Simulation summary

Task: estimate the rev-vdW-DF2 result for ScGe2SbTe5 [P3m1] (-0.5% biaxial strain in the (0001) plane).
Answer: hole effective mass (harmonic mean over directions) 0.127 m_0, energy relative to the unstrained structure 0.413 meV atom⁻¹ and mean in-plane stress σ<sub>∥</sub> (positive = tensile) -0.422 GPa

Q: What does PBEsol give for H<sub>2</sub>CuSiO<sub>4</sub> [Pm]?
A: The hole effective mass (harmonic mean over directions) is 1.698 m_0 and the largest local spin magnetic moment μ<sub>spin</sub> is 0.592 μB.

Task: estimate the GFN1-xTB (tight binding) result for WMoS<sub>2</sub>Se<sub>2</sub> [P3m1].
Answer: hole effective mass (harmonic mean over directions) 0.661 m_0

Q: What does AM05 give for BaPbZr<sub>2</sub>O<sub>6</sub> [Amm2] (biaxially strained by +4.5% in the (001) plane, cell otherwise fixed) (remark: doubtful)?
A: The hole effective mass (harmonic mean over directions) is 1.465 m_0.